DFT results

- W(110) (clean surface), inhibitor layer of hexamethyldisilazane (bound by SiMe3(NHSiMe3) → Si2C6H18N* + ½ H2), 1.48 nm² slab cell, inhibitor loading 0.7 molecules/nm²: r²SCAN+rVV10 average length of the C–W bonds anchoring the molecules to the surface 2.35 angstrom, average length of the N–W bonds anchoring the molecules to the surface 2.38 angstrom, mean Bader charge summed over the atoms of a molecule's largest adsorbed fragment -0.63 e, supercell dipole moment change from the uninhibited surface, positive when the positive end points to the vacuum 1.00 e Å